Calculated properties

| Formula | System | Theory | CBM effective mass [mₑ] |
|---|---|---|---|
| 3R-AgGaO2 | +0.75% biaxial strain in the (0001) plane | HSE | 0.35 |